DFT results

When In4P2AsSb (R3m) is calculated with MACE-MPA-0 (machine-learned potential), the energy of formation is -0.17 eV per atom.
When TiAlI6 (R3) (on the lattice of TiCrI6) is calculated with LDA+U, the largest spin moment on one atom is 0.766 μB.
We ran EAM (force field) on PtAu (P-6m2) ((0001) in-plane biaxial strain of +1.5%) and found that its energy relative to the unstrained cell is 5.799 meV/atom and its mean in-plane stress, positive in tension is 3.483 GPa.
When VFe2Al (Fm-3m) (uniaxial strain ε = -3% along [001]) is calculated with PBEsol, the energy relative to the unstrained cell is 12.88 meV/atom and the uniaxial stress, positive in tension is -12.54 GPa.
We ran LDA on Mg2SeTe (R3m) and found that its volume is 28.6 Å³ per atom.
We ran SevenNet-0 (machine-learned potential) on WGeSi (Cm) (remark: without LO-TO splitting) and found that its top optical phonon is 316 cm⁻¹.
We ran PBEsol on RbNdTe2 (R-3m) (cell parameters taken from KNdTe2) and found that its net moment is 0.75 μB per atom.
When LiNbO2 (P63/mmc) (-3.6% uniaxial strain along [0001], other dimensions held) is calculated with PBEsol, the hole mass (harmonic mean over directions) is 0.567 m_e, the energy relative to the unstrained cell is 10.68 meV/atom and the uniaxial stress, positive in tension is -10.10 GPa.
We ran HSE06@PBE on In2GaAlS6 (P-6m2) and found that its calculated band gap is 1.01 eV.
We ran PBE on Hf3CoNiSi3 (Amm2) ((001) in-plane biaxial strain of -1.6%) and found that its density of states within about 0.4 eV of the Fermi level is 0.576 states/eV per atom, its energy relative to the unstrained cell is 7.291 meV/atom and its mean in-plane stress, positive in tension is -4.909 GPa.
When Cd5S2Se2Te (I-4m2) (+1.5% biaxial strain parallel to (100), zero out-of-plane strain) is calculated with LDA, the energy relative to the unstrained cell is 4.985 meV/atom and the mean in-plane stress, positive in tension is 1.894 GPa.
When IrMn (C2/m) ((001) in-plane biaxial strain of -0.75%) is calculated with PBEsol, the net moment is 0.00 μB per atom.